Q: What does DFT-PBEsol give for IrPtNiAl3 (P4mm)?
A: The ρλ along the c-axis is 15.30 10⁻¹⁶ Ω m².